Simulation summary

amorphous Al2O3 with 7.2 OH per nm², reaction O-H* + SiMe2Cl2 → O-SiMe2Cl* + HCl (SiMe2Cl2 = dichlorodimethylsilane), 1.11 nm² cell, gas at 10 Pa
functional: transition-state theory on rev-vdW-DF2//r2SCAN+rVV10
remark: this method missed its lab check on sticking probabilities; a lower path may exist; an adduct forms first, over the path's highest saddle; one patch of a glass that a learned potential made; the slab has a lower form
log10 of the reactive sticking coefficient at 250 °C: -4.9

Mo (110), bare, reaction AlCl3 → AlCl2* + Cl* at a full inhibitor layer of (dimethylamino)trimethylsilane (bound by SiMe3(NMe2) → SiC5H14N* + ½ H2; 2.0 per nm²), 1.54 nm² periodic slab, gas held at 10 Pa
functional: transition-state theory on rev-vdW-DF2//r2SCAN+rVV10
remark: not checked against measurements; a higher saddle may lie on the way; the inhibitors move aside, over an unknown barrier; with estimated vibrations
log10 of the reactive sticking coefficient at 250 °C: 0.0